low-density a-InGaZnO₄ model with ρ = 5.24 g·cm⁻³, O atom (bonded to 2 In and 2 Zn; 3.78 Å from the defect) at interstitial H (charge +1; as a hydroxyl; nearest metals Ga at 2.4 Å, In at 2.6 Å, Zn at 3.2 Å, Zn at 3.4 Å and Ga at 3.8 Å) / r²SCAN (remark: not checked against measurements; a learned potential made the glass; the structure isn't a minimum in HSE06; without the cell's charged background, about 0.2 eV higher per unit of positive charge; with the core hole its sign may differ) / initial-state O 1s binding energy relative to the average for oxygen in the defect-free film: -0.27 eV / O 1s binding energy shift without final-state effects, relative to the same atom in the absence of the defect: -0.06 eV